r²SCAN on r²SCAN+rVV10 geometries predicts that a freestanding (001)-oriented ZrO2 thin film 6 cation layers thick, cut from the ferroelectric orthorhombic Pca2_1 phase (polar direction [001], HCl taken up on top and bottom (1 each per 27 Å² cell), faces identified by the polarization of the freshly cut slab) (remark: not checked against measurements; the film left that phase as it relaxed, and what it became depends on the search; rough, as the bare film leaves this phase) has an energy change from the bare film (per HCl taken up, negative if favorable) of -1.901 eV.

HSE06 on r²SCAN+rVV10 geometries gives a freestanding (011)-oriented Hf0.5Zr0.5O2 thin film 8 cation layers thick, cut from the ferroelectric orthorhombic Pca2_1 phase (polarization parallel to c, Hf and Zr on alternate planes, 1 × (O²⁻ added at the polarization's positive face and O²⁻ taken off at its negative face) per 37 Å² cell) (remark: not checked against measurements; includes the effect of the field from its faces' net charge; the bare film is only metastable; it may have no barrier to the lower form; only metastable) an energy change from the bare film (per pair of charges put on the faces, negative if favorable) of 0.212 eV.

PBEsol on r²SCAN+rVV10 geometries gives a T-phase (P42/nmc) HfO2 (112) film with 8 layers of metal ions and vacuum on both sides (indexing cell 3.6 Å × 3.6 Å × 5.2 Å, H2O uptake of 3 per 36 Å² per side) (remark: the same calculation in r2SCAN+rVV10 missed its lab check; the bare film is only metastable; it may have no barrier to the lower form; only metastable) an energy change from the bare film (per H2O taken up, negative if favorable) of -1.462 eV.